DFT (r2SCAN) run on amorphous InGaZnO4 (cooled at 270 K/ps), metal with a share of the trapped electrons at an O vacancy holding one H (charge -1; with two electrons trapped on metals) (remark: such values missed their lab check, which had only other elements; a learned potential made the glass; most sites may ionize in a larger cell; some sites aren't minima in HSE06; most sites include a lasting rearrangement of the glass; most sites are probably less stable than at charge +1) finished: size of the quadrupole coupling C_Q of ¹¹⁵In (mean over the 6 sites where it's bonded to 5 O) = 255 MHz